Calculated properties

According to HSE06, a vacant O site with NH introduced, near the interface of amorphous HfO2 on amorphous InGa3Zn2O8 (distance from interface 1 into the amorphous InGa3Zn2O8: 0.7 Å) (remark: one site in one model; the passivant doesn't stay bonded at the defect) has a spin-only total magnetic moment of the supercell, charge state +1 of 1 μ_B and a largest local magnetic moment by Hirshfeld analysis, on N, charge state +1 of 0.80 μ_B.

According to HSE06, an O vacancy with added N near the interface of amorphous SiO2 on amorphous InGaZnO4 (model 2) (6.6 Å into the amorphous InGaZnO4 from interface 1) (remark: one site in one model) has a spin-only total magnetic moment of the supercell, charge state 0 of 1 μ_B, a distance from the N atom to its nearest bonded neighbor, Ga, in the 0 charge state of 1.929 Å, an intrinsic atomic orbital (IAO) partial charge of N in charge state 0 of -0.63 e and a largest local magnetic moment by Hirshfeld analysis, on N, charge state 0 of 0.74 μ_B.

According to HSE06, Cd_In in free-standing monolayer InSe (remark: such sites, shapes and spins missed their lab check) has a total magnetic moment (spin only) in charge state -1 of 0.0 μ_B, a shortest Cd–Se interatomic distance at charge -1 of 2.70 Å and a Bader charge of the Cd atom in charge state -1 of 0.53 e.

According to HSE06, interstitial H near the Ge(001)/GeO2 interface (on the a-GeO2 side, 3.7 Å from interface 1, bonds to O: 1 at charge +1, 1 at charge -1) (remark: one site in one model) has a spin-only total magnetic moment of the supercell, charge state +1 of 0.00 μ_B, a distance from the H atom to its nearest bonded neighbor, O, in the +1 charge state of 0.989 Å and an intrinsic atomic orbital (IAO) partial charge of H in charge state +1 of 0.41 e.

At the HSE06 level, In_Sn in free-standing monolayer SnO (remark: such sites, shapes and spins missed their lab check) shows a total magnetic moment (spin only) in charge state -1 of 0.0 μ_B, a shortest In–O interatomic distance at charge -1 of 2.41 Å, a Bader charge of the In atom in charge state -1 of 0.74 e, a total magnetic moment (spin only) in charge state -2 of 1 μ_B, a shortest In–O interatomic distance at charge -2 of 2.37 Å and a Bader charge of the In atom in charge state -2 of 0.73 e.

According to HSE06, a vacant O site with NH introduced, near the interface of amorphous Al2O3 on amorphous InGaZnO4 (distance from interface 1 into the amorphous Al2O3: 0.6 Å) (remark: one site in one model; the passivant doesn't stay bonded at the defect) has a spin-only total magnetic moment of the supercell, charge state +1 of 1 μ_B and a largest local magnetic moment by Hirshfeld analysis, on N, charge state +1 of 0.69 μ_B.

At the HSE06 level, Sn_Mo+V_S defect complex in free-standing 2H-MoS2 single layer (remark: the spin is unsure; may be a broken-symmetry spin state; such sites, shapes and spins missed their lab check) shows a total magnetic moment (spin only) in charge state 0 of 0.0 μ_B.

According to HSE06, Pt substituting for Se in free-standing monolayer 2H-WSe2 (remark: such sites, shapes and spins missed their lab check) has a total magnetic moment (spin only) in charge state 0 of 0.0 μ_B, a shortest Pt–W interatomic distance at charge 0 of 2.62 Å, a Bader charge of the Pt atom in charge state 0 of -0.55 e, a total magnetic moment (spin only) in charge state -1 of 1 μ_B, a shortest Pt–W interatomic distance at charge -1 of 2.58 Å and a Bader charge of the Pt atom in charge state -1 of -0.62 e.

At the HSE06 level, interstitial H near the interface of amorphous HfO2 on amorphous Al2O3 (4.5 Å into the amorphous HfO2 from interface 2, bonded to 1 O at charge +1, bonded to 2 Hf at charge -1) (remark: one site in one model; the H stays a proton, with its electrons on the stack's own atoms) shows a spin-only total magnetic moment of the supercell, charge state 0 of 1 μ_B, a distance from the H atom to its nearest bonded neighbor, O, in the 0 charge state of 0.986 Å, an intrinsic atomic orbital (IAO) partial charge of H in charge state 0 of 0.37 e and a largest local magnetic moment by Hirshfeld analysis, on Hf, charge state 0 of 0.40 μ_B.

According to rev-vdW-DF2 on r2SCAN+rVV10 geometries, one silicon atom on free-standing single-layer hexagonal BN containing a single nitrogen vacancy (TS for traversing the defect, its two faces distinct once relaxed, one named upper by convention) has a net spin magnetisation of 1 μ_B.

According to r2SCAN+rVV10, free-standing monolayer h-BN with a triangular nine-atom hole (six B and three N) whose 9 rim atoms each carry one H (in a periodic sheet of 96 atoms) has a net spin magnetisation of 0.00 μ_B, a radius of the widest straight channel through the sheet (to the nuclei) of 2.01 Å, an out-of-plane buckling of 2.07 Å and a largest displacement of an atom as the defect relaxes of 2 Å.

According to HSE06, H_i near the m-ZrO2(001)/a-SiO2 interface (6.3 Å from interface 1 in a-SiO2, bonded to 1 O for q = +1 and to 1 Si for q = -1) (remark: one site in one model) has a spin-only total magnetic moment of the supercell, charge state +1 of 0.00 μ_B, a distance from the H atom to its nearest bonded neighbor, O, in the +1 charge state of 0.972 Å and an intrinsic atomic orbital (IAO) partial charge of H in charge state +1 of 0.46 e.

According to r2SCAN+rVV10, one H2 molecule on free-standing graphene with a six-atom hole (one ring) (dissociated and chemisorbed) (remark: one such state, which may not be the lowest) has a net spin magnetisation of 0.00 μ_B, a size of the largest atomic moment that opposes the main one (in its PAW sphere) of 0.57 μB and a size of the largest atomic moment (in its PAW sphere) of 0.57 μB.

According to HSE06, interstitial-type H defect near the boundary of non-crystalline HfO2 on non-crystalline InGaZn4O7 (5.8 Å from interface 2 in a-HfO2, bonded to 1 O for q = +1 and to 2 Hf for q = -1) (remark: one site in one model) has a spin-only total magnetic moment of the supercell, charge state -1 of 0.00 μ_B, a distance from the H atom to its nearest bonded neighbor, Hf, in the -1 charge state of 2.019 Å and an intrinsic atomic orbital (IAO) partial charge of H in charge state -1 of -0.32 e.

According to HSE06, an adatom of Sn on free-standing puckered monolayer SnS (remark: such sites, shapes and spins missed their lab check) has a total magnetic moment (spin only) in charge state +2 of 0.0 μ_B, a total magnetic moment (spin only) in charge state +1 of 1 μ_B, a total magnetic moment (spin only) in charge state 0 of 0.0 μ_B, a total magnetic moment (spin only) in charge state -1 of 1 μ_B and a total magnetic moment (spin only) in charge state -2 of 0.0 μ_B.

At the HSE06 level, oxygen vacancy near the a-Al2O3/a-In3GaZn2O8 interface (z = 2.6 Å into a-In3GaZn2O8 (z = 0 at interface 1), bonding neighbors: 3 In, 1 Zn) (remark: one site in one model) shows a spin-only total magnetic moment of the supercell, charge state 0 of 0.00 μ_B and a shortest In-In distance across the vacancy in charge state 0 of 2.88 Å.

According to HSE06, interstitial H near the Si(110)/SiO2 interface (interface 1, 2.2 Å deep in Si, 2 bonded Si neighbours when charged +1, 1 when charged -1) (remark: one site in one model) has a spin-only total magnetic moment of the supercell, charge state +1 of 0.00 μ_B, a distance from the H atom to its nearest bonded neighbor, Si, in the +1 charge state of 1.598 Å and an intrinsic atomic orbital (IAO) partial charge of H in charge state +1 of -0.15 e.

At the HSE06 level, Ga on As's site near the interface of pseudomorphic Al0.25Ga0.75As on GaAs(001) (4.9 Å deep in Al0.25Ga0.75As from interface 1, site coordinated by 1 Al and 3 Ga) (remark: one site in one model) shows a spin-only total magnetic moment of the supercell, charge state +2 of 0.00 μ_B, a nearest-neighbor distance of the Ga atom, to Ga, charge state +2 of 2.42 Å and an intrinsic atomic orbital (IAO) partial charge of Ga in charge state +2 of 0.05 e.

At the HSE06 level, a Si dangling bond bonded to two C atoms and one N atom near the interface between nitrided SiO2 and 4H-SiC(11-20) (d = 0.7 Å into 4H-SiC from interface 1) (remark: one site in one model) shows a spin-only total magnetic moment of the supercell, charge state +1 of 0.00 μ_B, a distance from the Si atom to its nearest bonded neighbor, N, in the +1 charge state of 1.694 Å and an intrinsic atomic orbital (IAO) partial charge of Si in charge state +1 of 1.30 e.

At the HSE06 level, a Si vacancy near the interface of pseudomorphic Si0.75Ge0.25 on Si(001) (3.4 Å into the Si0.75Ge0.25 from interface 1, at a site bonded to 4 Si) (remark: one site in one model) shows a spin-only total magnetic moment of the supercell, charge state +1 of 1 μ_B, a shortest Si-Si distance across the vacancy in charge state +1 of 2.89 Å and a largest local magnetic moment by Hirshfeld analysis, on Si, charge state +1 of 0.39 μ_B.

According to HSE06, In substituting for Mo in free-standing monolayer 2H-MoTe2 (remark: the spin is unsure; may be a broken-symmetry spin state; such sites, shapes and spins missed their lab check) has a total magnetic moment (spin only) in charge state -1 of 2 μ_B.

According to HSE06, substitutional As at a Si dangling-bond site back-bonded to three N atoms near the SiO2/Si3N4 interface (distance from interface 1 into the amorphous Si3N4: 2.0 Å) (remark: one site in one model) has a spin-only total magnetic moment of the supercell, charge state -1 of 1 μ_B, a distance from the As atom to its nearest bonded neighbor, N, in the -1 charge state of 1.839 Å, an intrinsic atomic orbital (IAO) partial charge of As in charge state -1 of 1.00 e and a largest local magnetic moment by Hirshfeld analysis, on Si, charge state -1 of 0.52 μ_B.

According to HSE06, H_i near the interface of Si0.5Ge0.5 pseudomorphically grown on Si(001) (distance from interface 1 1.4 Å into Si0.5Ge0.5, charge +1 structure bonded to 1 Ge + 1 Si, charge -1 structure bonded to 1 Si) (remark: one site in one model) has a spin-only total magnetic moment of the supercell, charge state 0 of 1 μ_B, a distance from the H atom to its nearest bonded neighbor, Si, in the 0 charge state of 1.577 Å, an intrinsic atomic orbital (IAO) partial charge of H in charge state 0 of -0.10 e and a largest local magnetic moment by Hirshfeld analysis, on Ge, charge state 0 of 0.18 μ_B.

According to HSE06, Bi_O in free-standing monolayer BiOCl (remark: the same atoms are lower as another defect; such sites, shapes and spins missed their lab check) has a total magnetic moment (spin only) in charge state +1 of 0.0 μ_B, a total magnetic moment (spin only) in charge state 0 of 1 μ_B, a total magnetic moment (spin only) in charge state -1 of 0.0 μ_B and a total magnetic moment (spin only) in charge state -2 of 1 μ_B.

At the HSE06 level, an N vacancy near the interface of Si3N4 on the polar faces of GaN (6.0 Å into the GaN from interface 2, the N face, (000-1), of GaN against Si3N4, at a site bonded to 4 Ga) (remark: one site in one model) shows a spin-only total magnetic moment of the supercell, charge state +1 of 0.00 μ_B and a shortest Ga-Ga distance across the vacancy in charge state +1 of 3.10 Å.

According to HSE06, coplanar N_S–V_S defect pair in 2D 2H-WS2 (free-standing monolayer) (remark: such sites, shapes and spins missed their lab check) has a total magnetic moment (spin only) in charge state -1 of 0.0 μ_B, a shortest N–W interatomic distance at charge -1 of 1.97 Å and a Bader charge of the N atom in charge state -1 of -1.31 e.

At the HSE06 level, H added to a Zn vacancy near the interface of amorphous Al2O3 on amorphous InGaZn4O7 (distance from interface 1 into the amorphous InGaZn4O7: 2.4 Å) (remark: one site in one model) shows a spin-only total magnetic moment of the supercell, charge state -1 of 0.00 μ_B, a distance from the H atom to its nearest bonded neighbor, O, in the -1 charge state of 0.971 Å and an intrinsic atomic orbital (IAO) partial charge of H in charge state -1 of 0.37 e.

According to r2SCAN, a-SiOₓ, x = 1.5, with a single Al interstitial (charge state q = +1, lowest-energy site per supercell, averaged over supercells) (remark: the glass is a bond-switching model) has a M_tot of 0 μ_B.

According to HSE06, H adatom on a freestanding 2H-MoSe2 monolayer (remark: the same atoms are lower as another defect; such sites, shapes and spins missed their lab check) has a total magnetic moment (spin only) in charge state +1 of 0.0 μ_B, a shortest H–Se interatomic distance at charge +1 of 1.47 Å, a z(H) − z(outer atomic plane), charge state q = +1 of 1.34 Å, a Bader charge of the H atom in charge state +1 of 0.01 e, a total magnetic moment (spin only) in charge state 0 of 1 μ_B and a shortest H–Se interatomic distance at charge 0 of 1.52 Å.

At the HSE06 level, an O vacancy with added 2 H near the interface of amorphous Al2O3 on β-Ga2O3(-201) (1.1 Å into the β-Ga2O3 from interface 1) (remark: one site in one model; the passivant doesn't stay bonded at the defect) shows a spin-only total magnetic moment of the supercell, charge state +4 of 0.00 μ_B.

At the HSE06 level, an H interstitial near the interface of pseudomorphic Al0.25Ga0.75N with GaN(0001) (2.5 Å into the Al0.25Ga0.75N from interface 1, the Ga face, (0001), of GaN against Al0.25Ga0.75N, bonded to 1 Ga + 1 N at charge +1, bonded to 1 Al + 2 Ga at charge -1) (remark: one site in one model) shows a spin-only total magnetic moment of the supercell, charge state 0 of 1 μ_B, an intrinsic atomic orbital (IAO) partial charge of H in charge state 0 of 0.04 e and a largest local magnetic moment by Hirshfeld analysis, on H, charge state 0 of 0.35 μ_B.

At the HSE06 level, a Ga dangling bond (backed by three As) near the interface of HfO2 on GaAs(110) (0.9 Å into the GaAs from interface 1, the upper (110) face of GaAs against HfO2) (remark: one site in one model) shows a spin-only total magnetic moment of the supercell, charge state -1 of 0.00 μ_B, a distance from the Ga atom to its nearest bonded neighbor, As, in the -1 charge state of 2.642 Å and an intrinsic atomic orbital (IAO) partial charge of Ga in charge state -1 of -0.25 e.